HSE06 on r²SCAN geometries gives an O atom (bonded to 3 In and 1 Zn; to 3 In without the defect; 3.58 Å from the defect) at interstitial H (charge -1; as H on metal; nearest metals Zn at 1.7 Å, In at 1.9 Å, In at 2.9 Å, Zn at 3.1 Å and In at 3.5 Å) in In-Ga-Zn oxide (amorphous, 5:1:3 metal atomic ratio) (remark: such values missed their lab check; a learned potential made the glass; usually not the lowest form at this charge; includes a lasting rearrangement of the glass) an oxygen-17 quadrupolar coupling C_Q of 3.81 MHz. HSE06 on r²SCAN geometries gives an O atom (neighbours Ga at 1.88 Å (which has 3 O), Zn at 1.96 Å (4 O), In at 2.24 Å (5 O), Zn at 2.31 Å (4 O); 2.24 Å from the defect) at an O vacancy (charge 0; the missing O was bonded to 2 In, 1 Ga and 1 Zn; nearest metals Ga at 1.5 Å, In at 1.9 Å, Zn at 2.0 Å, In at 2.6 Å and Ga at 3.0 Å) in In-Ga-Zn oxide (amorphous, 3:1:2 metal atomic ratio) (remark: such values missed their lab check; a learned potential made the glass) an oxygen-17 quadrupolar coupling C_Q of -3.14 MHz and an asymmetry η<sub>Q</sub> of the quadrupole coupling tensor of 0.78. HSE06 on r²SCAN geometries predicts that an O atom (bonded to 1 In, 2 Ga and 1 Zn at 1.88 to 2.18 Å) in amorphous In-Ga-Zn oxide (In:Ga:Zn = 4:2:3) (defect-free, quenched sample 3) (remark: such values missed their lab check; a learned potential made the glass) has an oxygen-17 quadrupolar coupling C_Q of 3.05 MHz. DFT (r2SCAN) predicts that an O atom (bonded to 3 In and 1 Zn at 1.99 to 2.23 Å) in In-Ga-Zn oxide (amorphous, 10:1:1 metal atomic ratio) (undefected host, quenched structure no. 4) (remark: such values missed their lab check; a learned potential made the glass) has an oxygen-17 quadrupolar coupling C_Q of -2.81 MHz and an asymmetry η<sub>Q</sub> of the quadrupole coupling tensor of 0.74. DFT (r2SCAN) predicts that an O atom (bonded to 2 In and 2 Zn; 3.88 Å from the defect) at an O vacancy holding two H (charge +2; as one H on metal and a hydroxyl; the missing O was bonded to 1 Ga and 3 Zn; nearest metals Zn at 1.8 Å, Zn at 1.9 Å, Zn at 2.7 Å, Ga at 3.1 Å and In at 3.4 Å) in InGaZnO<sub>4</sub> in the amorphous state (remark: such values missed their lab check; a learned potential made the glass) has an oxygen-17 quadrupolar coupling C_Q of -1.70 MHz and an asymmetry η<sub>Q</sub> of the quadrupole coupling tensor of 0.81. r²SCAN with semicore states predicts that an O atom (bonded to 3 Ga at 1.85 to 2.25 Å) in Ga<sub>2</sub>O<sub>3</sub> in the amorphous state (undefected host, quenched structure no. 1) (remark: such values missed their lab check; a learned potential made the glass) has an oxygen-17 quadrupolar coupling C_Q of 5.03 MHz. DFT (r2SCAN) gives an O atom (bonded to 2 In and 1 Ga; 3.42 Å from the defect) (the lower in coupling of 2 such) at interstitial H (charge +1; as a hydroxyl; nearest metals In at 2.5 Å, In at 2.7 Å, In at 2.7 Å, Ga at 2.8 Å and Ga at 2.9 Å) in a-In-Ga-O (cation ratio In:Ga = 3:1) (remark: such values missed their lab check; a learned potential made the glass; includes a lasting rearrangement of the glass) an oxygen-17 quadrupolar coupling C_Q of 5.32 MHz and an asymmetry η<sub>Q</sub> of the quadrupole coupling tensor of 0.09. DFT (r2SCAN) gives an O atom (bonded to 2 Ga and 1 Zn; 3.13 Å from the defect) at an O vacancy holding one H (charge +1; as H on metal; the missing O was bonded to 1 In and 2 Ga; nearest metals Ga at 1.7 Å, Ga at 1.9 Å, In at 2.2 Å, Ga at 3.4 Å and In at 3.4 Å) in amorphous In-Ga-Zn oxide (In:Ga:Zn = 1:4:1) (remark: such values missed their lab check; a learned potential made the glass; the sign means little, as η is near 1) an oxygen-17 quadrupolar coupling C_Q of -3.84 MHz and an asymmetry η<sub>Q</sub> of the quadrupole coupling tensor of 0.98.